RhCo2NiAl4 (space group R-3m), (10-10) surface, 4.7 Å film
functional: PET-OMat-S (machine-learned potential)
surface energy: 2.13 J/m2

thortveitite-type yttrium disilicate, substitutional Nb impurity at the Si site (Nb_Si), 1 of 6 replaced
functional: MACE-MPA-0 (machine-learned potential)
substitution energy: 1.97 eV